Computed values

r²SCAN+rVV10 gives InMgNi₂(10-10) surface (P6₃/mmc, No. 194) (7.4 Å film) a calculated VBM–CBM gap of 0.00 eV.